compound, system, method, remark, result
"H/Si(001)-(2×1), H-covered everywhere but the reaction site", "reaction SiH2Cl* + H* → SiH2* + HCl(g) (elimination from an adsorbed fragment; the group's Cl leaves with the other site's H, and its Si atom bonds to that site) at neighbouring atoms of two dimers in one row (Si-SiH2Cl and Si-H), cell cross-section 2.36 nm² parallel to the surface", transition-state theory on r²SCAN+rVV10, not checked against measurements, "log10 kIS→TS (k in s⁻¹, IS = start of the path) at 400 °C -7.7; log10 kIS→TS (k in s⁻¹, IS = start of the path) at 600 °C -2.9; log10 kIS→TS (k in s⁻¹, IS = start of the path) at 800 °C 0.2; log10 kIS→TS (k in s⁻¹, IS = start of the path) at 1000 °C 2.3"
"α-Al2O3(0001), hydroxylated, 15.3 bridging OH groups/nm²", "reaction O-MoCl4* + H2O → O-MoCl3(OH)* + HCl (co-reactant's ligand exchange; following O-H* + MoCl5 → O-MoCl4* + HCl; the grafted Mo is bonded to one O of the surface), cell cross-section 1.37 nm² parallel to the surface", transition-state theory on r²SCAN+rVV10, this method missed its lab check on barriers; the products lie above the transition state, "log10 of the surface reaction rate constant in s⁻¹, starting from the adsorbed state, at 300 °C 5.1; log10 of the surface reaction rate constant in s⁻¹, starting from the adsorbed state, at 400 °C 6.2"
otherwise H-covered Si(001)-(2×1) with SB steps (rebonded), "reaction CH3* + H* → CH4(g) (recombinative desorption) at the two atoms of the upper terrace's last dimer (Ge-CH3 and Ge-H), cell cross-section 4.73 nm² parallel to the surface", transition-state theory on r²SCAN+rVV10, this method missed its lab check on barriers, "log10 of the rate coefficient for crossing the barrier, in s⁻¹, at 400 °C -3.8; log10 of the rate coefficient for crossing the barrier, in s⁻¹, at 600 °C 0.2; log10 of the rate coefficient for crossing the barrier, in s⁻¹, at 800 °C 2.7; log10 of the rate coefficient for crossing the barrier, in s⁻¹, at 1000 °C 4.4"
hydroxylated monoclinic HfO2(-111) with 2.3 terminal and 2.3 bridging OH/nm², "reaction O-H* + O-Hf(OH)3* → (O)2Hf(OH)2* + H2O (condensation; following O-H* + HfCl4 → O-HfCl3* + HCl and then O-HfCl3* + H2O → O-HfCl2(OH)* + HCl and then O-HfCl2(OH)* + H2O → O-HfCl(OH)2* + HCl and then O-HfCl(OH)2* + H2O → O-Hf(OH)3* + HCl; the grafted Hf is bonded to two O and one OH of the surface), cell cross-section 1.31 nm² parallel to the surface", transition-state theory on r²SCAN+rVV10, not checked against measurements; the products lie above the transition state, "log10 of the rate coefficient for crossing the barrier, in s⁻¹, at 100 °C 1.6; log10 of the rate coefficient for crossing the barrier, in s⁻¹, at 200 °C 3.9; log10 of the rate coefficient for crossing the barrier, in s⁻¹, at 300 °C 5.5; log10 of the rate coefficient for crossing the barrier, in s⁻¹, at 400 °C 6.6"
α-cristobalite SiO2(101) with 4.9 single Si-OH groups per nm², "reaction B-O-H* + Hf(NMe2)4 → B-O-Hf(NMe2)3* + HNMe2 (next cycle's ligand exchange; following O-H* + BCl3 → O-BCl2* + HCl and then O-BCl2* + H2O → O-BCl(OH)* + HCl and then O-BCl(OH)* + H2O → O-B(OH)2* + HCl; the grafted B is bonded to one O of the surface), cell cross-section 1.63 nm² parallel to the surface", transition-state theory on HSE06-D3(BJ)//r²SCAN+rVV10, r2SCAN+rVV10 missed its lab check on barriers; a lower path may exist; the products lie above the transition state, "log10 of the surface reaction rate constant in s⁻¹, starting from the adsorbed state, at 100 °C 6.1; log10 of the surface reaction rate constant in s⁻¹, starting from the adsorbed state, at 200 °C 7.5; log10 of the surface reaction rate constant in s⁻¹, starting from the adsorbed state, at 300 °C 8.3; log10 of the surface reaction rate constant in s⁻¹, starting from the adsorbed state, at 400 °C 9.0"
"otherwise clean Ge(001)-2x1, the first atom's dimer partner being one B atom", "reaction Cl* + H* → HCl(g) (recombinative desorption) at neighbouring atoms of two dimers in one row (Ge-Cl and Ge-H), cell cross-section 2.56 nm² parallel to the surface", transition-state theory on rev-vdW-DF2//r²SCAN+rVV10, r2SCAN+rVV10 missed its lab check on barriers; the products lie above the transition state, "log10 of the rate coefficient for crossing the barrier, in s⁻¹, at 300 °C 1.6; log10 of the rate coefficient for crossing the barrier, in s⁻¹, at 400 °C 3.3; log10 of the rate coefficient for crossing the barrier, in s⁻¹, at 500 °C 4.6"
clean Si(001)-2x1 with its in-plane lattice constant changed by −3.0%, "reaction Ga (second layer) + Si (top layer) → Ga (top layer) + Si (second layer) (direct exchange between the top two layers; the two bonded atoms swap places directly, with no adatom or vacancy to help), cell cross-section 2.22 nm² parallel to the surface", transition-state theory on r²SCAN+rVV10, not checked against measurements, "base-10 logarithm of the rate constant (s⁻¹) at 400 °C, with an intermediate as the initial state 6.0; base-10 logarithm of the rate constant (s⁻¹) at 600 °C, with an intermediate as the initial state 7.7; base-10 logarithm of the rate constant (s⁻¹) at 800 °C, with an intermediate as the initial state 8.8; base-10 logarithm of the rate constant (s⁻¹) at 1000 °C, with an intermediate as the initial state 9.5"
(10-14) facet of MgCl2, "ligand transfer Cl* + Sn(acac)2 → acac* + SnCl(acac), which hands acac to a top Mg atom (originally bonded to 5 Cl), simulation cell with a 1.56 nm² cross-section parallel to the surface", transition-state theory on ωB97M-V//r²SCAN+rVV10, r2SCAN+rVV10 missed its lab check on barriers; a lower path may exist; the products lie above the transition state, "log10 of the surface reaction rate constant in s⁻¹ at 150 °C, from the adsorbed state 4.4; log10 of the surface reaction rate constant in s⁻¹ at 250 °C, from the adsorbed state 5.9; log10 of the surface reaction rate constant in s⁻¹ at 350 °C, from the adsorbed state 6.9"